DFT results

DFT (r2SCAN) gives a N<sub>O</sub> center in copper gold oxide (CuAuO<sub>2</sub>) [#194] (1/16 substitution) a lattice constant a of 2.983 Å, a lattice constant c of 12.13 Å, a mean distance from the doped site to its 4 nearest neighbours of 1.967 Å and a change in volume per atom of -0.269 %.
DFT (PBEsol) gives Cs<sub>2</sub>TaBr<sub>2</sub>I<sub>4</sub> [#12] a lattice constant a of 10.91 Å, a lattice constant b of 11.30 Å, a lattice constant c of 7.851 Å, a density of 5.316 g/cm³, a mean distance to the nearest neighbour of 2.952 Å and a β of the conventional cell of 134.0 °.
DFT (r2SCAN) gives Sn substituting for As (site 6 of 6) in In2Ga2PAs3 [Pm] (1 in 12) a lattice constant a of 7.238 Å, a lattice constant b of 4.087 Å, a lattice constant c of 13.82 Å, a mean distance from the doped site to its 4 nearest neighbours of 2.668 Å and a change in volume per atom of 1.486 %.
DFT (PBEsol) predicts that a Ru<sub>Co</sub> center in intermetallic MnCo<sub>2</sub>Al [#225] (1/16 substitution) has a lattice constant a of 5.646 Å, a mean distance from the doped site to its 8 nearest neighbours of 2.491 Å and a change in volume per atom of 1.126 %.
HSE06+D3 predicts that ZrSn<sub>3</sub>S<sub>7</sub>Se [#6] has a lattice constant a of 8.789 Å, a lattice constant b of 3.663 Å, a lattice constant c of 8.896 Å, a density of 4.356 g/cm³, a mean distance to the nearest neighbour of 2.556 Å and a β of the conventional cell of 92.25 °.
DFT (r2SCAN) gives Ni substituting for Ir in Ir3In7 [Im-3m] (1 in 12) (remark: doubtful: the k-mesh, or the interpolation on it, may be too coarse) a lattice constant a of 9.432 Å, a mean distance from the doped site to its 9 nearest neighbours of 2.734 Å and a change in volume per atom of -1.052 %.
DFT (r2SCAN) predicts that a Li<sub>Mg</sub> center (next to 1 Cu, 9 Mg and 2 Y) in intermetallic Mg<sub>11</sub>YCu [#12] (Li doping level: 9.09%) has a lattice constant a of 5.668 Å, a lattice constant b of 14.10 Å, a lattice constant c of 7.624 Å, a mean distance from the doped site to its 12 nearest neighbours of 3.107 Å and a change in volume per atom of -1.385 %.
DFT (r2SCAN) gives a Sr<sub>Ca</sub> center (8-fold site) in calcium iridium oxide (Ca<sub>4</sub>IrO<sub>6</sub>) [#167] (1/16 substitution) a lattice constant a of 9.376 Å, a lattice constant c of 11.17 Å, a mean distance from the doped site to its 8 nearest neighbours of 2.586 Å and a change in volume per atom of 1.190 %.
DFT (r2SCAN) gives intermetallic Zr<sub>4</sub>NiGa [#124] a lattice constant a of 6.624 Å, a lattice constant c of 5.312 Å, a density of 7.029 g/cm³, a mean distance to the nearest neighbour of 2.728 Å and a shortest distance between two atoms of 2.656 Å.
DFT (r2SCAN) predicts that a Fe<sub>Co</sub> center in CaCo<sub>2</sub>BP [#107] (1/10 substitution) has a lattice constant a of 3.611 Å, a lattice constant c of 10.30 Å, a mean distance from the doped site to its 4 nearest neighbours of 2.056 Å and a change in volume per atom of 0.019 %.
DFT (r2SCAN) predicts that a N<sub>C</sub> center in hafnium zirconium carbide (Hf<sub>4</sub>ZrC<sub>4</sub>) [#87] (1/16 substitution) has a lattice constant a of 7.386 Å, a lattice constant c of 4.611 Å, a mean distance from the doped site to its 6 nearest neighbours of 2.310 Å and a change in volume per atom of -0.443 %.
DFT (r2SCAN) predicts that magnesium silver gallium fluoride (MgAg<sub>2</sub>GaF<sub>7</sub>) [#6] has a lattice constant a of 7.673 Å, a lattice constant b of 7.253 Å and a lattice constant c of 10.19 Å.
DFT (r2SCAN) predicts that a Sn_Tl center in sodium thallium iron oxide Na2TlFeO4 [No. 10] (1 in every 4 substituted) has a lattice constant a of 5.542 Å, a lattice constant b of 3.197 Å, a lattice constant c of 5.700 Å, a mean distance from the doped site to its 6 nearest neighbours of 2.095 Å and a change in volume per atom of -0.805 %.
DFT (PBEsol) gives GeTe<sub>2</sub> [#122] a lattice constant a of 5.802 Å, a lattice constant c of 11.20 Å, a density of 5.776 g/cm³, a mean distance to the nearest neighbour of 2.611 Å and a shortest distance between two atoms of 2.611 Å.
DFT (r2SCAN) predicts that a Cu<sub>Ta</sub> center in rock-salt TaC [#225] (1/16 substitution) has a lattice constant a of 4.461 Å, a mean distance from the doped site to its 6 nearest neighbours of 2.290 Å and a change in volume per atom of -0.042 %.
DFT (r2SCAN) predicts that a Zn<sub>Al</sub> center (site 3 of 3) in intermetallic Sr<sub>2</sub>Au<sub>3</sub>AgAl<sub>4</sub> [#21] (1/12 substitution) has a lattice constant a of 6.297 Å, a lattice constant b of 6.304 Å, a lattice constant c of 10.73 Å, a mean distance from the doped site to its 5 nearest neighbours of 2.653 Å and a change in volume per atom of -0.025 %.
DFT (r2SCAN) gives a Fe<sub>Ni</sub> center in intermetallic Sc<sub>4</sub>IrNi<sub>2</sub>Cu [#166] (Fe doping level: 25%) a lattice constant a of 4.497 Å, a lattice constant c of 22.10 Å, a mean distance from the doped site to its 14 nearest neighbours of 2.919 Å and a change in volume per atom of -0.614 %.
Experimentally, Hf3Ge2 (P4/mbm) has a = 7.06, c = 3.72 Å (U3Si2 type). DFT (r2SCAN) predicts that hafnium germanide (Hf<sub>3</sub>Ge<sub>2</sub>) [#127] has a lattice constant a of 7.115 Å and a lattice constant c of 3.704 Å.
DFT (r2SCAN) predicts that mercury molybdenum oxide (Hg<sub>2</sub>Mo<sub>2</sub>O<sub>7</sub>) [#2] has a lattice constant a of 7.075 Å, a lattice constant b of 7.172 Å and a lattice constant c of 8.172 Å.
Experimentally, KNbO3 (perovskite type) has a density of 4.62 g/cm³ (X-ray cell volume). DFT (r2SCAN) gives KNbO3 [R-3] a lattice constant a of 5.459 Å, a lattice constant c of 17.69 Å, a density of 3.930 g/cm³, a mean distance to the nearest neighbour of 2.057 Å and a shortest distance between two atoms of 1.908 Å.
hybrid DFT (HSE06) gives an As<sub>Se</sub> center in cesium lithium zirconium selenide (Cs<sub>2</sub>Li<sub>2</sub>ZrSe<sub>4</sub>) [#21] (1/16 substitution) a lattice constant a of 6.400 Å, a lattice constant b of 14.43 Å, a lattice constant c of 6.381 Å, a mean distance from the doped site to its 3 nearest neighbours of 2.696 Å and a change in volume per atom of 0.229 %.
DFT (r2SCAN) predicts that a Ga<sub>Mg</sub> center in magnesium indium tin arsenide (MgIn<sub>2</sub>SnAs<sub>4</sub>) [#121] (1/4 substitution) has a lattice constant a of 6.103 Å, a lattice constant c of 12.04 Å, a mean distance from the doped site to its 4 nearest neighbours of 2.500 Å and a change in volume per atom of -0.131 %.
r2SCAN+D3(BJ) gives TiTe [P4/nmm] a lattice constant a of 3.559 Å and a lattice constant c of 7.023 Å.
DFT (r2SCAN) gives Ge substituting for Ta in TaSi2 [P3112] (1 in 9) a lattice constant a of 4.771 Å, a lattice constant c of 6.618 Å, a mean distance from the doped site to its 10 nearest neighbours of 2.730 Å and a change in volume per atom of 1.171 %.